## cubic RuCa2H6(111) in Fm-3m, 16.4 Å slab
HSE06 results
E_vac − E_VBM: 4.77 eV

## monoclinic Sn3Pb3SeTe5(110) in P2/m, 7.7 Å slab
mBEEF results
E_vac − E_VBM: 5.07 eV

## trigonal magnesium iodide (MgI2) in P3m1, nanosheet, layer number N = 1
PBEsol+D3(BJ) results
E_vac − E_VBM: 6.58 eV

## triclinic C3NH5Br in P-1, nanosheet, layer number N = 1
HISS results
E_vac − E_VBM: 8.04 eV

## ZrSe2I2, Hf_Zr center in a sheet, doped with 25% hafnium
HSE12s results
E_vac − E_VBM: 6.41 eV

## GeI2 in P63mc, sheet, 2 layers
HSE06 results
E_vac − E_VBM: 6.24 eV

## Si2Se, S_Se center in a sheet, substitution level 1/16
r²SCAN results
E_vac − E_VBM: 4.92 eV

## HfSn3S5Se3 in Pm, sheet, 2 layers
HSE06+D3 results
remark: doubtful
E_vac − E_VBM: 6.58 eV

## trigonal AlBNP(11-20) in P3m1, 6.3 Å slab
BEEF-vdW results
E_vac − E_VBM: 5.56 eV

## monoclinic RbSbO2(001) in C2/c, 7.0 Å slab
BEEF-vdW results
E_vac − E_VBM: 4.56 eV

## PbSn2Te3 in Immm, (100) surface, 11.2 Å film
HSE06 results
E_vac − E_VBM: 4.43 eV

## YScO4 in Cm, (010) surface, 7.1 Å film
GGA-PBEsol results
E_vac − E_VBM: 4.37 eV

## HPbOI in Pnma, (010) surface, 4.2 Å film
r²SCAN results
E_vac − E_VBM: 5.61 eV

## trigonal CdPb2STe2(10-10) in P-3m1, 11.3 Å slab
vdW-DF-cx results
E_vac − E_VBM: 4.52 eV

## trigonal ZnHg2Se3(11-20) in P3m1, 8.4 Å slab
PBEsol+D3(BJ) results
E_vac − E_VBM: 5.49 eV

## tetragonal zinc tantalate (ZnTa2O6) in P4_2/mnm, (001) slab, 9.2 Å slab
GGA-PBEsol results
E_vac − E_VBM: 7.79 eV

## cubic calcium hexafluorozirconate(001) in Fm-3m, 12.8 Å slab
N12 results
E_vac − E_VBM: 9.52 eV

## monoclinic Mo2W3S7Se3 in Cm, nanosheet, layer number N = 1
HISS+SOC results
remark: doubtful
E_vac − E_VBM: 5.71 eV

## VNbO4 in I41/a, (001) surface, 12.6 Å film
r²SCAN results
E_vac − E_VBM: 4.95 eV

## monoclinic Cd5SSeTe3(010) in Cm, 8.9 Å slab
HISS results
E_vac − E_VBM: 6.31 eV

## Cd2HgTe3, (010) film, about 14 Å thick ({110} on the underlying cubic axes)
TASK results
E_vac − E_VBM: 5.23 eV

## tetragonal MgRb2Cl2Br2(001) in I4/mmm, 8.4 Å slab
r²SCAN results
E_vac − E_VBM: 6.40 eV

## tetragonal VAg2KO4(100) in I-42m, 5.8 Å slab
LDA results
E_vac − E_VBM: 5.42 eV

## tetragonal beryllium hydride (BeH2) in I-42d, (110) slab, 8.3 Å slab
PBEsol+D3 results
E_vac − E_VBM: 7.35 eV

## tetragonal MoCs2OF5(100) in I4mm, 6.4 Å slab
HSEsol results
E_vac − E_VBM: 5.74 eV

## SrPtO3 in R-3, (11-20) surface, 5.5 Å film
HSE06 results
E_vac − E_VBM: 5.18 eV

## monoclinic HgCu2GeS3Se(010) in Cm, 7.8 Å slab
GGA-PBEsol results
E_vac − E_VBM: 5.62 eV

## tetragonal ZrMgN2(110) in I4_1/amd, 14.1 Å slab
r2SCAN+rVV10 results
E_vac − E_VBM: 4.04 eV

## orthorhombic PbTe2(001) in Pnnm, 11.8 Å slab
SCAN results
E_vac − E_VBM: 4.48 eV

## rhombohedral Sn2Pb2MgS5(11-20) in R3m, 4.0 Å slab
GGA-PBEsol results
E_vac − E_VBM: 4.98 eV

## monoclinic ReTl2Cl2Br4(001) in C2/m, 11.8 Å slab
SCAN+rVV10 results
remark: not the ground state
E_vac − E_VBM: 6.15 eV

## rhombohedral magnesium metastannate (MgSnO3) in R3c, (11-20) slab, 10.5 Å slab
TASK results
E_vac − E_VBM: 6.93 eV